Calculated properties

NiAl (nickel monoaluminide) in Pm-3m, #221, [011]-oriented step edge on the aluminum-terminated (100) face, most stable PBEsol step-edge termination at mid-range chemical potentials (least coordinated atom: Al, CN 6), stoichiometric, without reconstruction, 1 layer high, derived from the (2 -1 1) vicinal face with 4.0 Å terraces / DFT (PBEsol) / lowering of the step energy by relaxation (per period) 158 meV / number of missing neighbours per period (within 2.98 Å, beyond the terraces') 6 / step period 4.05 Å / step height 2.86 Å